First-principles data

* Pd2RhNi7 (C2, monoclinic): HSEsol magnetic moment 0.80 μ_B/atom
* CrRh2 (I41/amd), (001) surface, 16.9 Å film: r2SCAN (remark: doubtful) magnetic moment 0.65 μ_B/atom